ordered In$_{0.5}$Ga$_{0.5}$Sb (No. 156) by PBE+D3(BJ) (remark: doubtful) → elastic stiffness coefficient c$_{44}$ 18.76 GPa, Voigt-Reuss-Hill Poisson ratio ν$_{VRH}$ 0.277, estimated Vickers hardness (empirical correlation) 3.506 GPa, polycrystalline longitudinal sound velocity 3.702 km s⁻¹, shear sound speed (polycrystalline) 2.055 km s⁻¹, Θ$_{D}$ (elastic) 213.9 K
Co$_{3}$Pt$_{3}$Fe$_{2}$ (No. 99) by MACE-MPA-0 (machine-learned potential) → elastic stiffness coefficient c$_{44}$ 121.5 GPa, Voigt-Reuss-Hill Poisson ratio ν$_{VRH}$ 0.313, polycrystalline longitudinal sound velocity 5.014 km s⁻¹, shear sound speed (polycrystalline) 2.615 km s⁻¹, Θ$_{D}$ (elastic) 368.0 K
BiSnCa$_{4}$ (No. 99) by PET-MAD-S 1.6 (machine-learned potential) → elastic stiffness coefficient c$_{44}$ 19.91 GPa, Voigt-Reuss-Hill Poisson ratio ν$_{VRH}$ 0.215, polycrystalline longitudinal sound velocity 3.764 km s⁻¹, shear sound speed (polycrystalline) 2.267 km s⁻¹, Θ$_{D}$ (elastic) 232.2 K
TiAs (No. 225) by LDA → elastic stiffness coefficient c$_{44}$ 43.55 GPa, Voigt-Reuss-Hill Poisson ratio ν$_{VRH}$ 0.275, polycrystalline longitudinal sound velocity 6.124 km s⁻¹, shear sound speed (polycrystalline) 3.412 km s⁻¹, Θ$_{D}$ (elastic) 444.9 K
Al$_{5}$Co$_{3}$Ir$_{2}$ (No. 187) by PET-OMat-S (machine-learned potential) → elastic stiffness coefficient c$_{44}$ 14.99 GPa, Voigt-Reuss-Hill Poisson ratio ν$_{VRH}$ 0.352
InBP$_{2}$ (No. 156) by PET-OMat-S (machine-learned potential) → elastic stiffness coefficient c$_{44}$ 45.32 GPa
Sc2Te3 (R-3m) by SevenNet-l3i5+D3(BJ) (machine-learned potential) → elastic stiffness coefficient c$_{44}$ 19.04 GPa, Voigt-Reuss-Hill Poisson ratio ν$_{VRH}$ 0.249, polycrystalline longitudinal sound velocity 3.032 km s⁻¹, shear sound speed (polycrystalline) 1.752 km s⁻¹, Θ$_{D}$ (elastic) 190.4 K
Sn$_{2}$CaSrO$_{6}$ (No. 123) by rigid-ion Morse (force field) → elastic stiffness coefficient c$_{44}$ 83.08 GPa, Voigt-Reuss-Hill Poisson ratio ν$_{VRH}$ 0.254, polycrystalline longitudinal sound velocity 6.953 km s⁻¹, shear sound speed (polycrystalline) 3.994 km s⁻¹, Θ$_{D}$ (elastic) 558.9 K
Al$_{4}$PbCaS$_{8}$ (No. 89) by PET-MAD-S 1.6 (machine-learned potential) → elastic stiffness coefficient c$_{44}$ 23.70 GPa, Voigt-Reuss-Hill Poisson ratio ν$_{VRH}$ 0.254, polycrystalline longitudinal sound velocity 4.860 km s⁻¹, shear sound speed (polycrystalline) 2.791 km s⁻¹, Θ$_{D}$ (elastic) 326.1 K
CoCd$_{2}$MgO$_{4}$ (No. 160) by CHGNet 0.3.0 (machine-learned potential) (remark: not the ground state) → elastic stiffness coefficient c$_{44}$ 16.76 GPa, Voigt-Reuss-Hill Poisson ratio ν$_{VRH}$ 0.384, polycrystalline longitudinal sound velocity 4.703 km s⁻¹, shear sound speed (polycrystalline) 2.044 km s⁻¹, Θ$_{D}$ (elastic) 281.6 K
ordered InP$_{0.5}$As$_{0.5}$ (No. 115) by MACE-MPA-0 (machine-learned potential) → elastic stiffness coefficient c$_{44}$ 34.18 GPa, Voigt-Reuss-Hill Poisson ratio ν$_{VRH}$ 0.323, estimated Vickers hardness (empirical correlation) 3.683 GPa, polycrystalline longitudinal sound velocity 4.341 km s⁻¹, shear sound speed (polycrystalline) 2.218 km s⁻¹, Θ$_{D}$ (elastic) 243.4 K
ScYN$_{2}$ (No. 123) by PBE → elastic stiffness coefficient c$_{44}$ 139.1 GPa, Voigt-Reuss-Hill Poisson ratio ν$_{VRH}$ 0.197, polycrystalline longitudinal sound velocity 8.333 km s⁻¹, shear sound speed (polycrystalline) 5.121 km s⁻¹, Θ$_{D}$ (elastic) 711.6 K
AlGa$_{3}$In$_{3}$P$_{7}$ (No. 160) by PET-MAD-S 1.6+D3(BJ) (machine-learned potential) → elastic stiffness coefficient c$_{44}$ 34.88 GPa, Voigt-Reuss-Hill Poisson ratio ν$_{VRH}$ 0.275, estimated Vickers hardness (empirical correlation) 5.960 GPa, polycrystalline longitudinal sound velocity 5.468 km s⁻¹, shear sound speed (polycrystalline) 3.048 km s⁻¹, Θ$_{D}$ (elastic) 359.2 K
Al$_{3}$LuO$_{6}$ (No. 146) by MACE-MPA-0+D3(BJ) (machine-learned potential) → elastic stiffness coefficient c$_{44}$ 104.0 GPa, Voigt-Reuss-Hill Poisson ratio ν$_{VRH}$ 0.275, polycrystalline longitudinal sound velocity 7.439 km s⁻¹, shear sound speed (polycrystalline) 4.141 km s⁻¹, Θ$_{D}$ (elastic) 647.1 K
GaIn$_{2}$As$_{3}$ (No. 156) by PET-OMAD-S (machine-learned potential) → elastic stiffness coefficient c$_{44}$ 23.75 GPa, Voigt-Reuss-Hill Poisson ratio ν$_{VRH}$ 0.287, estimated Vickers hardness (empirical correlation) 4.145 GPa, polycrystalline longitudinal sound velocity 4.094 km s⁻¹, shear sound speed (polycrystalline) 2.237 km s⁻¹, Θ$_{D}$ (elastic) 249.3 K
ordered AlSe$_{0.75}$S$_{0.25}$ (No. 156) by PET-OMat-S+D3(BJ) (machine-learned potential) → elastic stiffness coefficient c$_{44}$ 5.78 GPa
CaMgNb2P4 (P4/mmm), on the lattice of CaMgTi2P4 by MACE-MPA-0 (machine-learned potential) → elastic stiffness coefficient c$_{44}$ 39.00 GPa, Voigt-Reuss-Hill Poisson ratio ν$_{VRH}$ 0.261, polycrystalline longitudinal sound velocity 6.229 km s⁻¹, shear sound speed (polycrystalline) 3.541 km s⁻¹, Θ$_{D}$ (elastic) 447.0 K
Nb$_{2}$HfZr$_{2}$N$_{5}$ (No. 160) by PET-OMAD-S (machine-learned potential) → elastic stiffness coefficient c$_{44}$ 196.1 GPa
chalcopyrite ZnSiSb$_{2}$ by PET-OMAD-S (machine-learned potential) → elastic stiffness coefficient c$_{44}$ 39.82 GPa, Voigt-Reuss-Hill Poisson ratio ν$_{VRH}$ 0.255, polycrystalline longitudinal sound velocity 4.220 km s⁻¹, shear sound speed (polycrystalline) 2.421 km s⁻¹, Θ$_{D}$ (elastic) 266.7 K
AlPbAsSe (No. 123) by PET-OMat-S (machine-learned potential) → elastic stiffness coefficient c$_{44}$ 18.91 GPa, Voigt-Reuss-Hill Poisson ratio ν$_{VRH}$ 0.285, polycrystalline longitudinal sound velocity 3.771 km s⁻¹, shear sound speed (polycrystalline) 2.069 km s⁻¹, Θ$_{D}$ (elastic) 236.3 K
TiSiC$_{2}$ (No. 156) by PET-OMat-S (machine-learned potential) → elastic stiffness coefficient c$_{44}$ 52.99 GPa, Voigt-Reuss-Hill Poisson ratio ν$_{VRH}$ 0.297, polycrystalline longitudinal sound velocity 9.023 km s⁻¹, shear sound speed (polycrystalline) 4.851 km s⁻¹, Θ$_{D}$ (elastic) 706.7 K
Cr$_{4}$MgS$_{6}$ (No. 148) by PET-OMat-S (machine-learned potential) → elastic stiffness coefficient c$_{44}$ 52.66 GPa, Voigt-Reuss-Hill Poisson ratio ν$_{VRH}$ 0.167, polycrystalline longitudinal sound velocity 5.642 km s⁻¹, shear sound speed (polycrystalline) 3.567 km s⁻¹, Θ$_{D}$ (elastic) 457.5 K
Rh2Bi (Fm-3m) by r2SCAN → elastic stiffness coefficient c$_{44}$ 37.61 GPa, Voigt-Reuss-Hill Poisson ratio ν$_{VRH}$ 0.384, polycrystalline longitudinal sound velocity 4.100 km s⁻¹, shear sound speed (polycrystalline) 1.778 km s⁻¹, Θ$_{D}$ (elastic) 222.0 K
Al$_{2}$Ga$_{4}$NAs$_{5}$ (No. 156) by GFN1-xTB (tight binding) → elastic stiffness coefficient c$_{44}$ 21.73 GPa, Voigt-Reuss-Hill Poisson ratio ν$_{VRH}$ 0.329, estimated Vickers hardness (empirical correlation) 3.775 GPa, polycrystalline longitudinal sound velocity 4.574 km s⁻¹, shear sound speed (polycrystalline) 2.312 km s⁻¹, Θ$_{D}$ (elastic) 278.2 K